DFT results

the (11-20) rhombohedral Ga₅P₄As surface (space group R3m) (3.9 Å thick film) was studied in r2SCAN, where its electron affinity χ equals 3.68 eV.
Within PBEsol, the (100) orthorhombic TaNbAsP surface (space group Imm2) (6.7 Å thick film) is found to have an average nearest-neighbour interatomic distance of 2.472 Å, an extent of the slab's atomic coordinates along the surface normal of 5.327 Å and a separation of the closest pair of atoms of 2.370 Å.
rhombohedral perovskite caesium germanium bromide was studied in LDA, where its calculated width of the largest electronic gap close to EF equals 0.669 eV and its calculated energy separation between the highest filled and lowest empty states equals 0.669 eV.
A sheet of hexagonal GaTe (space group P63/mmc) (4 layers) was studied in PBE+D3(BJ), where its cleavage energy equals 0.31 J m-2.